First-principles data

NaMgTeI [P3m1] was studied in PBEsol, where its ε(0) equals 7.8. trigonal RaMgPH [P3m1] (+1% (0001) biaxial strain) was studied in PBEsol, where its ε(0) equals 15.4. Within r²SCAN+D3(BJ), monoclinic Bi<sub>2</sub>InO<sub>4</sub>F [C2/m] is found to have an ε(0) of 35.9. rhombohedral PbB<sub>2</sub>GeO<sub>6</sub> [R-3] was studied in PBEsol, where its ε(0) equals 16.3. tetragonal KNaTiWN<sub>4</sub> [I-4] was studied in PBEsol, where its ε(0) equals 15.3. orthorhombic ordered MgZn<sub>0.5</sub>Cd<sub>0.5</sub>PtO<sub>4</sub> [Imm2] was studied in r²SCAN, where its ε(0) equals 9.8. Within r²SCAN, rhombohedral Ba<sub>4</sub>As<sub>2</sub>HBr [R-3m] (-1.5% (0001) biaxial strain) is found to have an ε(0) of 17.4. Within PBEsol, trigonal MgCdZnO<sub>3</sub> [P-3m1] (remark: doubtful) is found to have an ε(0) of 19.1. Within r²SCAN+D3(BJ), rhombohedral YCd<sub>2</sub>SbO<sub>6</sub> [R3] is found to have an ε(0) of 15.1. trigonal Be<sub>6</sub>S<sub>5</sub>O [P31m] (+1.6% (0001) biaxial strain) was studied in PBEsol+D3(BJ), where its ε(0) equals 7.9. monoclinic CdHgZn<sub>4</sub>S<sub>4</sub>Se<sub>2</sub> [Cm] was studied in PBEsol (remark: doubtful), where its ε(0) equals 11.5. Within PBEsol, monoclinic Cd<sub>3</sub>PCl<sub>3</sub> [Pm] (remark: doubtful) is found to have an ε(0) of 8.3.